DFT results

According to r²SCAN, SrCo4Ga8 in I4/mmm has an on-site magnetic moment m_Co of 1.46 μ_B.
At the r2SCAN+U level, CeMn2UO8 in I-4, #82 shows an on-site magnetic moment m_Ce of 0.12 μ_B and an on-site magnetic moment m_U of 0.25 μ_B.